First-principles data

When monoclinic C<sub>6</sub>H<sub>5</sub>OF [P2<sub>1</sub>] is calculated with r2SCAN+rVV10, the electron mass (along b) is 1.4 m_e, the electron mass (at 18° from a) is 4.2 m_e and the electron mass (at 18° from the normal to the ab plane) is 12 m_e.
We ran r2SCAN+U on RbTiF4 [Cmcm] and found that its electron mass (along a) is 14 m_e and its electron mass (along c) is 21 m_e.
When 6H-CdI2 [P-3m1] is calculated with r2SCAN+rVV10, the electron mass (in the ab plane) is 0.45 m_e and the electron mass (along c) is 1.5 m_e.
When tetragonal LaPaGe<sub>2</sub>O<sub>8</sub> [I-4m2] is calculated with DFT-r2SCAN, the electron mass (along c) is 15 m_e.
When rhombohedral Sr<sub>10</sub>N<sub>5</sub>BrCl<sub>4</sub> [R-3m] is calculated with DFT-r2SCAN, the electron mass (in the ab plane) is 0.57 m_e and the electron mass (along c) is 0.81 m_e.
When Rb2BaSnO4 [I-4] is calculated with DFT-r2SCAN, the electron mass (in the ab plane) is 0.46 m_e and the electron mass (along c) is 0.45 m_e.
We ran r2SCAN+rVV10 on triclinic C<sub>30</sub>H<sub>22</sub>N<sub>6</sub> [P-1] and found that its electron mass (at 13° from [011]) is 10 m_e and its electron mass (at 15° from [101]) is 25 m_e.
When monoclinic CrP<sub>3</sub>O<sub>9</sub> [C2/c] is calculated with r2SCAN+U, the electron mass (along c) is 23 m_e and the electron mass (along b) is 30 m_e.
We ran r2SCAN+rVV10 on C28H36N2 [P-1] and found that its electron mass (at 11° from the normal to the ab plane) is 3.1 m_e, its electron mass (at 22° from a) is 12 m_e and its electron mass (at 10° from [1−10]) is 22 m_e.
We ran DFT-r2SCAN on tetragonal barium yttrium platinum oxide BaY<sub>2</sub>PtO<sub>5</sub> [P4/mbm] and found that its electron mass (in the ab plane) is 2.8 m_e and its electron mass (along c) is 1.7 m_e.
We ran DFT-r2SCAN on laurionite-type Sr(OH)I and found that its electron mass (along b) is 0.28 m_e, its electron mass (along a) is 0.35 m_e and its electron mass (along c) is 0.37 m_e.
When phenacite-type Zn<sub>2</sub>GeO<sub>4</sub> is calculated with DFT-r2SCAN, the electron mass (in the ab plane) is 0.32 m_e and the electron mass (along c) is 0.30 m_e.